{"compound": "ZrSc7Sb4", "space_group": "I-42m", "method": "r2SCAN", "density of states within about 0.4 eV of the Fermi level [states/eV per atom]": 0.781, "highest zone-centre vibration of the computed cell [cm⁻¹]": 279.6, "energy of mixing from Sc2Sb and Zr2Sb in the P4/nmm structure [meV/atom]": -6.071}